First-principles data

According to HISS, Rb replacing Cs (RbCs) in rhombohedral CsScTl2Cl6 [#146] (1/4 substitution) has a calculated max. energy gap near EF of 5.244 eV and a calculated HOMO-LUMO energy gap ΔEHL of 5.244 eV.